| Compound | Space group | Case | Method | Remark | Result | measured |
|---|---|---|---|---|---|---|
| BaZrN₂ | P4/nmm | (100) surface, 8.3 Å thick | DFT-PBEsol | - | ionisation energy 2.83 eV | - |
| Ge2Si3C5 | P1 | - | DFT-HSE06 | - | DOS within ~0.4 eV of EF 0.102 states/eV per atom | - |
| Sc₂GeSe | R3̄m | (101̄0) surface, 4.4 Å thick | DFT-HSE06 | - | calculated electronic band gap 0.00 eV | - |
| V₂ZnN | R3̄m | neutral point defect Vac_{N}, calculated in a cell of 28 atoms | DFT (LDA) | - | DOS within ~0.4 eV of EF 0.709 states/eV per atom | - |
| WZn₆ | Fm3̄m | point defect Cr_{W}, site fraction 1/4 | DFT-PBEsol | doubtful | ΔE_sub -0.10 eV | - |
| HfTiO₄ | Pnc2 | point defect Pd_{Ti}, site fraction 1/4 | DFT (LDA) | doubtful: it includes the strain energy of another functional's geometry | ΔE_sub 8.65 eV | - |
| CaCu₂Al | R3m | - | DFT-PBEsol | - | DOS within ~0.2 eV of EF 0.499 states/eV per atom; average band velocity magnitude at EF 5.968 10⁵ m/s; Voigt–Reuss–Hill shear modulus 23.36 GPa; Young's modulus E in the Hill approximation 61.92 GPa; C11 145.2 GPa; C12 53.08 GPa | - |
| BeTlBr₃ | C2/m | - | DFT-HSE06 | - | E_form -1.13 eV/atom | - |
| BaIrGa₂ | P6₃/mmc | point defect Pb_{Ga}, site fraction 1/16 | DFT-PBEsol | - | ΔE_sub 0.65 eV | - |
| Ba₃Ru₂NiO₉ | P3̄m1 | neutral point defect V_{Ba} (site 2 of 2), calculated in a cell of 30 atoms | DFT-r2SCAN | not the ground state | M_tot per cell 14 μ_B; largest local spin magnetic moment μ_spin 1.756 μ_B | - |
| AgAlSnSe₄ | Imma | point defect Si_{Al}, site fraction 1/4 | DFT-HSE06 | - | calculated widest gap in the density of states around EF 0.423 eV; calculated gap between the highest occupied and lowest unoccupied levels 0.000 eV | undoped AgAlSnSe4 (tetragonal): band gap = 1.85 eV |
| sinoite (Si₂N₂O) | - | point defect Cd_{Si}, site fraction 1/16 | DFT-r2SCAN | - | M_tot per cell 2 μ_B; largest local spin magnetic moment μ_spin 0.505 μ_B | - |